Pd2Pt2Ca2P3 (space group #119) / HSE06 / calculated band gap: 0.0 eV
LaAu4Sn (space group F-43m) / PET-OMat-S (machine-learned potential) / shear modulus (Hill average): 5.24 GPa / Young's modulus (Hill average): 15.43 GPa / elastic constant C11: 95.64 GPa / elastic constant C12: 93.06 GPa / elastic constant C44: 11.98 GPa / Poisson's ratio (Hill average): 0.473
PbCu2MgSe4 (space group #82) / SCAN+rVV10 / calculated band gap: 0.0 eV
CdLiI3 (space group #12) / vdW-DF3-opt1 (remark: doubtful: it includes the strain energy of another functional's geometry) / formation energy: -1.1 eV/atom
Ge5H10N2Te2 (space group #15), 6 GPa / r2SCAN+rVV10 / electron effective mass: 0.66 m_e
Bi2SbS2 (space group #12) / MACE-MPA-0 (machine-learned potential) (remark: without LO-TO splitting) / highest zone-center phonon: 255 cm-1
ordered Sn0.25Ge0.125Si0.625 (space group #1) / MS2 (remark: doubtful: it includes the strain energy of another functional's geometry) / energy relative to the Amm2 order: 6.062 meV/atom
Co5Rh4 (space group #139) / PET-OMat-S (machine-learned potential) / bulk modulus: 100 GPa
hexagonal diamond Si (space group P63/mmc), +0.75% shear strain between [11-20] and [0001] / sX-LDA (remark: doubtful) / electron effective mass: 0.26 m_e [expt.: unstrained Si (phase not stated): electron mass 0.19 m_e (light electrons (smaller of two masses))]
Cd3SnSe4 (space group #13) / r²SCAN / volume: 24 Å³/atom
PdAl2 (space group Fm-3m), -0.5% biaxial strain in the (110) plane / PBEsol / calculated band gap: 0.0 eV
Ti2WHfSi4 (space group #25), 6 GPa / HSE06 / density of states within about 0.2 eV of the Fermi level: 0.340 states/eV per atom
RhSnF6 (space group #148) / BEEF-vdW (remark: doubtful: it includes the strain energy of another functional's geometry) / formation energy: -2.0 eV/atom
ordered CoGe0.4Si0.6 (space group #10) / LDA (VWN) / density of states within about 0.2 eV of the Fermi level: 0.726 states/eV per atom / spin polarisation near the Fermi level: -11.04 % / largest spin moment on one atom: 0.362 μB
Ga2ZnBaGe (space group #5) / PET-OMat-S (machine-learned potential) / formation energy: -0.4 eV/atom
AgHfF6 (space group #225) / PET-MAD-S 1.6 (machine-learned potential) / elastic constant C11: 35.69 GPa / elastic constant C12: 90.39 GPa / elastic constant C44: 4.87 GPa
perfluoromethane (space group #36), 2 GPa / HSE06+BSE / binding energy of the lowest direct exciton: 3.462 eV / energy of the lowest bright exciton: 9.665 eV / refractive index at 589 nm with excitons: 1.379
GdO2 (space group #225) / PBEsol+SOC / magnetic moment: 2.0 μB/atom
GaPdMn2N (space group P4/mmm) / MS-PBEl (remark: not the ground state; doubtful: it relaxed to a cell whose proportions differ from the given one's by over 8%) / formation energy: -0.2 eV/atom
W4ZrSe10 (space group #164) / rVV10 / lowest optical phonon at the zone centre (negative if imaginary): 13.81 cm⁻¹
SbS2 (space group #12), (001) in-plane biaxial strain of -1.5% / GW (G0W0 from r2SCAN) / calculated band gap: 1.7 eV
CdCu2GeTe4 (space group #82), (001) in-plane biaxial strain of -4.5% / HSEsol / calculated smallest direct gap: 0.355 eV
TiCo2NiSi5 (space group P3m1) / SCAN / formation energy: -0.5 eV/atom
Ga2Pd2PtLa (space group #65), (010) in-plane biaxial strain of -3.6% / r²SCAN / lattice constant a: 5.428 Å / lattice constant b: 10.08 Å / lattice constant c: 3.856 Å / density: 10.80 g/cm³ / mean distance to the nearest neighbour: 2.626 Å / shortest distance from Ga to its first shell of neighbours: 2.498 Å
Cu3Ag (space group I4/mmm), on the lattice of Cu3In / HSE06 / density of states within about 0.2 eV of the Fermi level: 0.272 states/eV per atom
CdZn2SeTe2 (space group P3m1) / PBEsol / volume: 28 Å³/atom
Sn4CdS2Te3 (space group #139) / PBEsol / formation energy: -0.3 eV/atom
Pt2Cu4Al9 (space group P-3m1) / SevenNet-0 (machine-learned potential) / volume: 15 Å³/atom
PtSr2H4 (space group #139) / HSE06 / calculated smallest direct gap: 1.876 eV
VTiF6 (space group #139) / PBEsol / volume: 14 Å³/atom
Sc4Ag2MgAl (space group R-3m) / BLYP / density of states within about 0.2 eV of the Fermi level: 1.129 states/eV per atom
Co4P4Se3S (space group R3), +1% biaxial strain in the (11-20) plane / HSE06 / lattice constant c: 9.674 Å / density: 6.118 g/cm³ / mean distance to the nearest neighbour: 2.246 Å / shortest distance from Se to its first shell of neighbours: 2.266 Å / longest distance from Se to its first shell of neighbours: 2.375 Å / strain normal to the (11-20) plane: -0.402 %